r2SCAN+rVV10 gives PS5Cl (P1) a valence-band separation E_v1 − E_v2 of 0.24 eV.

r2SCAN+rVV10 predicts that C22H13BrO3 (P-1) has a valence-band separation E_v1 − E_v2 of 0.04 eV.

r2SCAN+rVV10 gives YBiOS2 (P4/nmm) a valence-band separation E_v1 − E_v2 of 0.00 eV.

DFT (r2SCAN) gives CsKPdF6 (P3m1) a valence-band separation E_v1 − E_v2 of 0.00 eV.

r2SCAN+rVV10 gives RbAgThSe3 (Cmcm) a valence-band separation E_v1 − E_v2 of 0.08 eV.

DFT (r2SCAN) predicts that Li4Y3InS8 (R-3m) has a valence-band separation E_v1 − E_v2 of 0.01 eV.

DFT (r2SCAN) predicts that K2AlF5 (P4/mmm) has a valence-band separation E_v1 − E_v2 of 0.36 eV.

DFT (r2SCAN) predicts that Ra3Si6O9N4 (P3) has a valence-band separation E_v1 − E_v2 of 0.15 eV.

r2SCAN+rVV10 gives Sr4N2IBr (R-3m) a valence-band separation E_v1 − E_v2 of 0.00 eV.

DFT (r2SCAN) predicts that RbGeF5 (P4/mmm) has a valence-band separation E_v1 − E_v2 of 0.52 eV.

r2SCAN+rVV10 gives CsSmZnTe3 (Cmcm) a valence-band separation E_v1 − E_v2 of 0.10 eV.

r2SCAN+rVV10 predicts that C5HF4N (Pnma) has a valence-band separation E_v1 − E_v2 of 0.00 eV.

r2SCAN+rVV10 predicts that C2H6SeSCl2 (P2_1) has a valence-band separation E_v1 − E_v2 of 0.00 eV.

r2SCAN+rVV10 predicts that K2NaPaTe4 (P2/m) has a valence-band separation E_v1 − E_v2 of 0.03 eV.

DFT (r2SCAN) gives SrBi2O6 (P6_3/mcm) a valence-band separation E_v1 − E_v2 of 0.09 eV.

r2SCAN+rVV10 gives SbPS4 (P2_1/m) a valence-band separation E_v1 − E_v2 of 0.00 eV.

r2SCAN+rVV10 predicts that C2H5N3S2 (P2_1) has a valence-band separation E_v1 − E_v2 of 0.00 eV.

DFT (r2SCAN) predicts that Na2Re3S6 (C2/c) has a valence-band separation E_v1 − E_v2 of 0.00 eV.

DFT (r2SCAN) predicts that TlHgAlF6 (Imma) has a valence-band separation E_v1 − E_v2 of 0.05 eV.

DFT (r2SCAN) gives TlNdP4O12 (P21/c) a valence-band separation E_v1 − E_v2 of 0.00 eV.

r2SCAN+rVV10 predicts that Cs2MgZnAs2 (Ibam) has a valence-band separation E_v1 − E_v2 of 0.00 eV.

DFT (r2SCAN) gives Cs2KReO4 (I-4) a valence-band separation E_v1 − E_v2 of 1.91 eV.

DFT (r2SCAN) gives Cs2BaNb2O7 (C2/m) a valence-band separation E_v1 − E_v2 of 0.00 eV.

DFT (r2SCAN) predicts that InGeO3 (C2/c) has a valence-band separation E_v1 − E_v2 of 0.53 eV.